Computed values

Within r2SCAN, K$_3$GeSe$_3$ in #12 ((010) biaxial strain, ε = -3.6%) is found to have a lowest optical phonon frequency at Γ (imaginary shown as negative) of 49.54 cm-1, an average high-frequency dielectric constant of 4.119 and a zero-frequency electronic refractive index (directional average) of 2.030. Within rSCAN, Mg$_4$MoTeO$_{10}$ in #38 is found to have a hole effective mass (harmonic mean over directions) of 2.011 mₑ.